CaMgSbBr (P-3m1) by HSE06+D3 => theoretical band gap 2.1 eV